According to ωB97M-V/SMD//B3LYP-D4 with no outer waters, the [GaF(H2O)5]2+ cation in aqueous media (octahedral, singlet) has a Wiberg bond order from Ga to F of 0.56, a lowest Wiberg bond order from Ga to water of 0.37 and a highest Wiberg bond order from Ga to water of 0.38.